Computed values

At the r²SCAN+rVV10 level, PbSnF4 (space group No. 13) shows a min ω_opt(Γ) of 42 cm^-1, a max. Gamma-point phonon frequency (incl. LO/TO splitting) of 442 cm^-1 and a smallest eigenvalue of the total (electronic + ionic) static dielectric tensor of 12.68. According to r²SCAN, CaGa2As2 (space group No. 166) has a min ω_opt(Γ) of 76 cm^-1 and a maximum zone-center phonon frequency without the nonanalytic correction of 281 cm^-1. At the r²SCAN+rVV10 level, CdIn2Te4 (space group No. 121) shows a min ω_opt(Γ) of 44 cm^-1 and a highest phonon frequency of 193 cm^-1. At the r²SCAN+rVV10 level, LuCl3 (space group No. 63) shows a min ω_opt(Γ) of 63 cm^-1 and a max. Gamma-point phonon frequency (incl. LO/TO splitting) of 291 cm^-1. According to r²SCAN+rVV10, Cs2TeI2Cl4 (space group C2/m) has a min ω_opt(Γ) of 28 cm^-1 and a max. Gamma-point phonon frequency (incl. LO/TO splitting) of 270 cm^-1. According to r²SCAN+rVV10, LiGeBr3 (space group No. 148) has a min ω_opt(Γ) of 49 cm^-1 and a max. Gamma-point phonon frequency (incl. LO/TO splitting) of 284 cm^-1. According to r²SCAN+rVV10, NaCaSb (space group Pnma) has a min ω_opt(Γ) of 63 cm^-1 and a max. Gamma-point phonon frequency (incl. LO/TO splitting) of 219 cm^-1. At the r²SCAN+rVV10 level, ZnGaSbTe (space group No. 160) shows a min ω_opt(Γ) of 43 cm^-1 and a highest phonon frequency of 236 cm^-1. According to r²SCAN+rVV10, Mg2Al2Se5 (space group No. 164) has a min ω_opt(Γ) of 38 cm^-1, a max. Gamma-point phonon frequency (incl. LO/TO splitting) of 480 cm^-1 and a smallest eigenvalue of the total (electronic + ionic) static dielectric tensor of 7.32. According to r²SCAN+rVV10, Al2TeS4 (space group No. 136) has a min ω_opt(Γ) of 63 cm^-1 and a max. Gamma-point phonon frequency (incl. LO/TO splitting) of 519 cm^-1. At the r²SCAN+rVV10 level, LiCuO2 (space group No. 92) shows a min ω_opt(Γ) of 137 cm^-1 and a max. Gamma-point phonon frequency (incl. LO/TO splitting) of 694 cm^-1. According to r²SCAN+rVV10, LiCl (space group No. 216) has a min ω_opt(Γ) of 338 cm^-1, a max. Gamma-point phonon frequency (incl. LO/TO splitting) of 452 cm^-1 and an average polar-mode frequency ⟨ω⟩ of 338 cm^-1. At the r²SCAN+rVV10 level, BiCdO2I (space group No. 36) shows a min ω_opt(Γ) of 60 cm^-1, a max. Gamma-point phonon frequency (incl. LO/TO splitting) of 579 cm^-1 and a smallest eigenvalue of the total (electronic + ionic) static dielectric tensor of 9.81. At the r²SCAN+rVV10 level, Si2B2O7 (space group No. 1) shows a min ω_opt(Γ) of 83 cm^-1 and a max. Gamma-point phonon frequency (incl. LO/TO splitting) of 1525 cm^-1. At the rev-vdW-DF2 level, NaCu2S2 (space group No. 58) shows a min ω_opt(Γ) of 48 cm^-1 and a maximum zone-center phonon frequency without the nonanalytic correction of 348 cm^-1. At the r²SCAN+rVV10 level, LiTlAl2Te4 (space group I422) shows a min ω_opt(Γ) of -134 cm^-1 and a max. Gamma-point phonon frequency (incl. LO/TO splitting) of 343 cm^-1. At the r²SCAN+rVV10 level, KSeCN (space group No. 2) shows a min ω_opt(Γ) of 46 cm^-1 and a max. Gamma-point phonon frequency (incl. LO/TO splitting) of 2138 cm^-1. At the r²SCAN+rVV10 level, CsTaF6 (space group R-3) shows a min ω_opt(Γ) of 74 cm^-1 and a max. Gamma-point phonon frequency (incl. LO/TO splitting) of 686 cm^-1. At the r²SCAN+rVV10 level, SrZn2P2 (space group P-3m1) shows a min ω_opt(Γ) of 87 cm^-1 and a max. Gamma-point phonon frequency (incl. LO/TO splitting) of 326 cm^-1. At the r²SCAN+rVV10 level, CrO3 (space group No. 63) shows a min ω_opt(Γ) of 54 cm^-1, a max. Gamma-point phonon frequency (incl. LO/TO splitting) of 1105 cm^-1 and an average polar-mode frequency ⟨ω⟩ of 231 cm^-1. At the r²SCAN+rVV10 level, HfSeS2 (space group P21/m) shows a min ω_opt(Γ) of 71 cm^-1 and a max. Gamma-point phonon frequency (incl. LO/TO splitting) of 525 cm^-1. At the r²SCAN level, Sn12As2P7 (space group P3m1) shows a min ω_opt(Γ) of 17 cm^-1 and a maximum zone-center phonon frequency without the nonanalytic correction of 235 cm^-1. According to r²SCAN+rVV10, TlCuThSe3 (space group No. 63) has a min ω_opt(Γ) of 26 cm^-1 and a max. Gamma-point phonon frequency (incl. LO/TO splitting) of 223 cm^-1. At the r²SCAN+rVV10 level, Cd2P2Se6 (space group No. 148) shows a min ω_opt(Γ) of 29 cm^-1 and a max. Gamma-point phonon frequency (incl. LO/TO splitting) of 461 cm^-1.